Calculated properties

Calculations on polar orthorhombic (Pca21) ZrO2 with Ba on 6.25% of the cation sites and Ta on 12.5% of the cation sites (stress-free, one quasi-random Zr26Ta4Ba2O64 cell, uniform polarization reversal through the tetragonal structure) with HSE06 on r2SCAN+rVV10 geometries (remark: not checked against measurements) yield a transition-state energy for polarization switching, relative to the initial polar state of 24.8 meV per formula unit. Calculations on wurtzite ZnO alloyed with Be at 25% of the cation sites ((0001) epitaxial film, biaxial strain of -3%, alloy modelled by one Zn$_{36}$Be$_{12}$O$_{48}$ SQS, spatially uniform P reversal passing through hexagonal BN-like layers) with r2SCAN+rVV10 (remark: not checked against measurements; the band's highest image may be no saddle) yield a transition-state energy for polarization switching, relative to the initial polar state of 309.0 meV per formula unit. With r2SCAN, we obtain for o-HfO$_{2}$ (Pca2_1) anion-codoped with N (3.12% of the anion sites) and H (3.12% of the anion sites) (crossing pathway (O through the cation planes, via Pbcm), uniform ferroelectric switching in a Hf$_{32}$O$_{60}$N$_{2}$H$_{2}$ supercell at zero stress) (remark: not checked against measurements) a transition-state energy for polarization switching, relative to the initial polar state of 172.7 meV per formula unit, an energy offset of the reversed-polarization state from the starting state, without dopant migration of 14.6 meV per formula unit and a half of the polarisation reversal 2P_s along the c-axis of 67.6 μC/cm². Calculations on Mg and Sn co-doped wurtzite GaN (16.7% and 16.7% of cation sites, respectively) (stress-free, single Ga$_{32}$Mg$_{8}$Sn$_{8}$N$_{48}$ special quasirandom structure, lowest-barrier path found without constraints for polarization reversal in 48 formula units) with LDA (remark: not checked against measurements) yield a transition-state energy for polarization switching, relative to the initial polar state of 101.8 meV per formula unit.